DFT results

Pd3AuBi [P21/m, No. 11] was studied in r²SCAN, where its unscreened Drude plasma frequency ħω_p equals 4.58 eV, its minimum unscreened ħω_p over polarizations equals 4.12 eV, its plasmonic figure of merit −ε′/ε″ at 633 nm equals 0.34, its solar absorptance of an opaque sample equals 36 %, its visible light transmittance of a 10 nm film equals 26 % and its hyperbolic bandwidth equals 0.00 eV.